Simulation summary

a Ga vacancy with added 2 H near the interface of amorphous Al2O3 on amorphous InGa3Zn2O8, 2.2 Å into the amorphous InGa3Zn2O8 from interface 1
functional: HISS
remark: one site in one model; includes a wider rearrangement of the stack; the same calculation in HSE06 missed its lab check
Et − Ev (+3/+2), a-InGa3Zn2O8: 1.16 eV
Et − Ev (+2/+1), a-InGa3Zn2O8: 1.96 eV
Et − Ev (+1/-1), a-InGa3Zn2O8: 1.87 eV

a-HfO2/a-InGa3Zn2O8 interface with a nearby oxygen vacancy, 1.4 Å into the a-InGa3Zn2O8 from interface 1
functional: HISS
remark: one site in one model; one charge is only metastable; includes a wider rearrangement of the stack; a lower structure may be missing; the same calculation in HSE06 missed its lab check
Et − Ev (+2/+1), a-InGa3Zn2O8: 4.90 eV